Simulation summary

RPBE//r2SCAN+rVV10 run on α-cristobalite SiO2(101) with 4.9 single silanols per nm², reaction O-Zr(NEtMe)3* + H2O + H2O → O-Zr(NEtMe)2(OH)* + HNEtMe + H2O (co-reactant's ligand exchange; following O-H* + Zr(NEtMe)4 → O-Zr(NEtMe)3* + HNEtMe; the grafted Zr is bonded to one O and one OH of the surface), 1.63 nm² cell (remark: r2SCAN+rVV10 missed its lab check on barriers; a barrierless path may exist; other bonds change too) finished: activation barrier (from the adsorbed state) = 0.75 eV, transition-state energy (relative to the separated reactants) = 0.15 eV, reverse barrier (from the adsorbed products) = 1.48 eV, overall barrier (largest rise from any state to a later one, desorption included) = 0.75 eV
RPBE//r2SCAN+rVV10 run on H-covered Si(111), reaction Ga(CH3)3(g) + H* → Ga(CH3)2* + CH4(g) (exchange with a surface group; the two bonds swap partners) at a surface Si atom, 1.15 nm² cell (remark: not checked against measurements) finished: activation barrier (from the adsorbed state) = 1.39 eV, transition-state energy (relative to the separated reactants) = 1.58 eV, reverse barrier (from the adsorbed products) = 1.97 eV, overall barrier (largest rise from any state to a later one, desorption included) = 1.58 eV